Calculated properties

We ran r2SCAN+rVV10 on HfO₂ (polar orthorhombic, No. 29) doped with Y and Mo on 12.5% and 6.25% of the cation sites respectively (zero stress, one Hf₂₆Y₄Mo₂O₆₄ special quasirandom structure (SQS)) and found that its average dynamical charge of Y, Born (transverse) is 4.05 e, its average dynamical charge of Hf, Born (transverse) is 5.23 e, its average dynamical charge of Mo, Born (transverse) is 6.13 e and its average dynamical charge of O, Born (transverse) is -2.57 e.